Relaxed structures from a DFT study of F on Te's site next to a vacancy of Cd in CdTe (F-43m)

They can include metastable forms, forms that only their symmetry keeps from distorting, and reference structures, such as a clean host or a free molecule. Many lattices were held, and may come from another functional. Learned potentials proposed many of the starting structures, and made any amorphous part.

A supercell with the defect (31 Cd, 1 F and 31 Te atoms, charge -1), relaxed in r2SCAN:
63
Lattice="0 0 13.1147 0 13.1149 0 -13.1149 0 0" pbc="T T T"
Cd -9.913 3.174 0.067
Cd -3.101 9.755 0.159
Te -11.648 1.5 1.475
Te -4.932 1.717 1.552
Te -8.236 4.925 1.614
Te -1.634 4.927 1.629
Te -11.456 8.22 1.556
Te -8.244 11.497 1.618
Te -4.92 8.18 1.67
F -1.752 10.399 1.79
Cd -12.982 3.274 3.137
Cd -0.127 9.74 3.126
Cd -9.941 0.118 3.178
Cd -6.609 9.864 3.213
Cd -6.609 3.301 3.255
Cd -3.299 6.515 3.291
Cd -9.864 6.598 3.255
Cd -3.636 0.412 3.616
Te -11.582 11.454 4.77
Te -8.205 1.609 4.903
Te -1.57 1.708 4.928
Te -11.468 4.926 4.909
Te -4.935 4.884 4.944
Te -8.199 8.22 4.907
Te -1.666 8.171 4.927
Te -4.933 11.45 4.93
Cd -9.845 3.264 6.546
Cd -9.903 9.886 6.482
Cd -3.261 3.295 6.613
Cd -6.571 6.577 6.557
Cd 0.001 6.551 6.566
Cd -3.231 9.857 6.591
Cd -13.11 13.068 6.552
Cd -6.596 13.103 6.597
Te -11.469 1.611 8.184
Te -4.894 1.601 8.223
Te -8.189 4.908 8.19
Te -1.612 4.914 8.249
Te -11.464 8.211 8.179
Te -4.908 8.213 8.199
Te -8.216 11.446 8.221
Te -1.631 11.489 8.236
Cd -6.556 3.263 9.838
Cd -9.832 6.568 9.827
Cd -0.062 3.161 9.911
Cd -3.261 6.594 9.859
Cd -12.977 9.939 9.876
Cd -6.483 9.885 9.896
Cd -9.923 13.028 9.908
Cd -3.175 0.111 9.954
Te -11.439 4.871 11.444
Te -8.196 1.616 11.468
Te -4.902 4.918 11.474
Te -8.178 8.215 11.465
Te -1.562 8.221 11.464
Te -4.76 11.44 11.594
Te -11.641 11.642 11.615
Te -1.439 1.468 11.656
Cd -3.123 3.254 12.955
Cd -9.896 9.945 12.951
Cd -13.079 6.514 13.072
Cd -6.562 6.559 13.105
Cd -6.559 13.069 13.084

A supercell with the defect (31 Cd, 1 F and 31 Te atoms, charge -1), relaxed in HSE06:
63
Lattice="0 0 13.1147 0 13.1149 0 -13.1149 0 0" pbc="T T T"
Cd -9.908 3.179 0.067
Cd -3.107 9.752 0.135
Te -11.638 1.509 1.482
Te -4.935 1.715 1.565
Te -8.231 4.928 1.616
Te -1.632 4.925 1.631
Te -11.456 8.214 1.559
Te -8.241 11.494 1.623
Te -4.916 8.185 1.668
F -1.725 10.406 1.737
Cd -12.987 3.27 3.145
Cd -0.13 9.742 3.114
Cd -9.941 0.113 3.181
Cd -6.604 9.862 3.219
Cd -6.613 3.302 3.262
Cd -3.297 6.515 3.289
Cd -9.86 6.594 3.258
Cd -3.629 0.403 3.614
Te -11.585 11.452 4.77
Te -8.209 1.612 4.907
Te -1.577 1.706 4.932
Te -11.469 4.926 4.91
Te -4.935 4.888 4.943
Te -8.199 8.219 4.909
Te -1.667 8.179 4.92
Te -4.937 11.455 4.937
Cd -9.903 9.885 6.482
Cd -9.847 3.266 6.553
Cd -3.264 3.297 6.614
Cd -13.112 6.558 6.56
Cd -6.57 6.576 6.561
Cd -3.233 9.858 6.592
Cd -13.11 13.067 6.553
Cd -6.6 13.11 6.604
Te -11.471 1.611 8.186
Te -4.896 1.606 8.225
Te -8.188 4.908 8.193
Te -1.611 4.918 8.239
Te -11.463 8.211 8.178
Te -4.908 8.213 8.2
Te -8.217 11.447 8.218
Te -1.631 11.486 8.236
Cd -6.556 3.264 9.846
Cd -9.831 6.567 9.828
Cd -0.064 3.167 9.908
Cd -3.263 6.586 9.853
Cd -12.98 9.932 9.878
Cd -6.489 9.882 9.893
Cd -9.918 13.029 9.908
Cd -3.176 0.107 9.951
Te -11.439 4.872 11.444
Te -8.193 1.615 11.473
Te -4.902 4.919 11.477
Te -8.178 8.214 11.468
Te -1.564 8.211 11.457
Te -1.448 1.479 11.648
Te -4.77 11.443 11.587
Te -11.63 11.633 11.608
Cd -3.13 3.252 12.968
Cd -9.895 9.941 12.961
Cd -13.079 6.512 13.072
Cd -6.559 6.561 13.107
Cd -6.558 13.069 13.093

A supercell with the defect (31 Cd, 1 F and 31 Te atoms, charge -1), relaxed in PBEsol:
63
Lattice="0 0 13.1147 0 13.1149 0 -13.1149 0 0" pbc="T T T"
Cd -9.893 3.194 0.066
Cd -3.117 9.69 0.119
Te -11.627 1.535 1.486
Te -11.437 8.2 1.544
Te -4.948 1.734 1.561
Te -8.225 4.933 1.617
Te -1.632 4.927 1.632
Te -8.249 11.502 1.618
Te -4.927 8.178 1.682
F -1.703 10.303 1.71
Cd -0.119 9.682 3.121
Cd -9.946 0.116 3.186
Cd -12.988 3.283 3.154
Cd -6.613 9.876 3.22
Cd -6.619 3.308 3.27
Cd -3.3 6.512 3.293
Cd -9.853 6.593 3.259
Cd -3.684 0.46 3.66
Te -11.588 11.445 4.764
Te -8.215 1.615 4.911
Te -1.577 1.718 4.942
Te -11.465 4.933 4.914
Te -4.937 4.888 4.949
Te -8.197 8.222 4.909
Te -1.677 8.169 4.935
Te -4.951 11.465 4.949
Cd -9.903 9.888 6.479
Cd -13.112 13.063 6.546
Cd -6.603 0.009 6.609
Cd -9.848 3.271 6.554
Cd -3.27 3.299 6.62
Cd -13.11 6.559 6.563
Cd -6.572 6.579 6.562
Cd -3.238 9.869 6.595
Te -11.472 1.61 8.181
Te -4.895 1.608 8.235
Te -8.187 4.909 8.196
Te -1.61 4.919 8.236
Te -11.457 8.209 8.176
Te -4.907 8.215 8.2
Te -8.213 11.448 8.214
Te -1.629 11.491 8.24
Cd -6.555 3.268 9.849
Cd -9.83 6.568 9.828
Cd -3.264 6.583 9.846
Cd -0.059 3.179 9.893
Cd -12.975 9.931 9.864
Cd -6.488 9.885 9.891
Cd -9.904 13.036 9.89
Cd -3.178 0.107 9.959
Te -11.434 4.868 11.441
Te -1.548 8.195 11.44
Te -8.192 1.616 11.474
Te -4.901 4.924 11.479
Te -8.176 8.215 11.465
Te -1.44 1.495 11.639
Te -4.765 11.435 11.591
Te -11.618 11.636 11.584
Cd -3.13 3.26 12.966
Cd -9.891 9.945 12.95
Cd -13.076 6.505 13.071
Cd -6.56 6.566 13.106
Cd -6.554 13.068 13.091

A supercell with the defect (31 Cd, 1 F and 31 Te atoms, charge -1), relaxed in RPBE:
63
Lattice="0 0 13.1147 0 13.1149 0 -13.1149 0 0" pbc="T T T"
Cd -9.941 3.15 0.084
Cd -3.102 9.856 0.162
Te -11.714 1.425 1.414
Te -4.905 1.687 1.538
Te -8.25 4.912 1.619
Te -1.637 4.911 1.635
Te -4.895 8.194 1.649
Te -11.493 8.258 1.564
Te -8.257 11.492 1.623
F -1.805 10.734 1.806
Cd -12.966 3.243 3.113
Cd -0.164 9.855 3.098
Cd -9.949 0.148 3.159
Cd -6.586 3.28 3.24
Cd -9.888 6.612 3.248
Cd -6.607 9.848 3.204
Cd -3.298 6.517 3.291
Cd -3.536 0.287 3.514
Te -11.573 11.476 4.768
Te -8.197 1.6 4.898
Te -1.555 1.677 4.899
Te -11.473 4.908 4.899
Te -4.928 4.875 4.941
Te -8.203 8.212 4.907
Te -1.644 8.189 4.898
Te -4.922 11.424 4.921
Cd -9.839 3.257 6.546
Cd -9.909 9.886 6.478
Cd -3.242 3.27 6.591
Cd -0.005 6.541 6.562
Cd -6.572 6.562 6.556
Cd -3.224 9.837 6.59
Cd -13.113 13.062 6.565
Cd -6.583 13.083 6.593
Te -11.469 1.609 8.194
Te -4.877 1.588 8.224
Te -8.19 4.901 8.2
Te -11.472 8.212 8.186
Te -4.907 8.199 8.203
Te -8.231 11.446 8.231
Te -1.635 11.478 8.247
Te -1.608 4.894 8.263
Cd -6.545 3.253 9.838
Cd -9.837 6.566 9.835
Cd -0.073 3.129 9.943
Cd -3.256 6.594 9.878
Cd -12.967 9.948 9.899
Cd -6.487 9.879 9.892
Cd -9.949 13.011 9.935
Cd -3.141 0.133 9.972
Te -8.208 1.618 11.468
Te -11.449 4.87 11.455
Te -4.884 4.892 11.49
Te -8.184 8.217 11.479
Te -1.575 8.25 11.491
Te -4.773 11.464 11.572
Te -1.358 1.38 11.735
Te -11.709 11.692 11.678
Cd -3.086 3.212 12.945
Cd -9.92 9.962 12.941
Cd -13.093 6.516 13.083
Cd -6.558 6.544 13.111
Cd -6.576 13.067 13.087
